Calculated properties

Formula  Space group  System  Theory  Remark  Result
ordered MoSe0.5S1.5  #156  Re atom occupying a Mo lattice site (Re_Mo), site 1b at 1/3 2/3 0.49, in the growth that favours it most  r2SCAN+rVV10 with HSE06 band edges  further charges may be stable  formation energy with Fermi level at valence band top (charge +1) -0.09 eV; formation energy with Fermi level at valence band top (charge -1) 2.57 eV
Cu2TiS3  #12  (40-1)-oriented surface, CuS termination above S, from the bulk band edges  DFT-r2SCAN  -  electron affinity 4.83 eV
MnCo5Al4  P4/mmm  (100) surface, ending in MnAl4 over 5 Co and, on the other side, ending in 5 Co over MnAl4  DFT-r2SCAN  -  mean surface energy 2.60 J/m²; mean tensile surface stress averaged over directions 2.2 N/m
Y2NiAs2  #194  (0001)-oriented surface, a half layer of Y termination above NiAs  DFT-r2SCAN  -  work function 2.24 eV
CaPdF4  #140  (100)-oriented surface, 2 F termination above CaPd  DFT-r2SCAN  -  surface energy 0.48 J/m²
Fe3Co4Ge  P4/mmm  (001) surface, ending in FeGe over 2 Co and, on the other side, ending in 2 Co over 2 Fe  DFT-r2SCAN  -  mean surface energy 2.38 J/m²; mean tensile surface stress averaged over directions 3.2 N/m
NbTeSeI2  C2/m  -  r2SCAN+rVV10  -  volume 31.7 Å³ per atom
SrIr  #63  (110)-oriented surface, Sr termination above Ir  DFT-r2SCAN  -  surface energy 0.88 J/m²
wurtzite aluminium nitride  -  Ti interstitial (Ti_i)  DD-RSH-CAM  -  transition level above valence band (+1/0) 5.55 eV; transition level below conduction band (+1/0) 0.92 eV; transition level above valence band (0/-1) 6.46 eV; transition level below conduction band (0/-1) 0.01 eV
LaMgB3O7  #67  (221)-oriented surface, a half layer of O termination above B, from the bulk band edges  DFT-r2SCAN  -  electron affinity 2.35 eV
NaCuTiS3  Pnma  interstitial H, in the growth that favours it most  r2SCAN with HSE06 band edges  further charges may be stable  formation energy with Fermi level at valence band top (charge +1) 0.67 eV; formation energy with Fermi level at valence band top (charge -1) 2.97 eV
4H-carborundum  -  F–C defect pair (F_i–C_i)  DFT-HSE06  -  transition level above valence band (-1/-2) 2.66 eV; transition level below conduction band (-1/-2) 0.48 eV; transition level above valence band (-2/-3) 3.13 eV; transition level below conduction band (-2/-3) 0.01 eV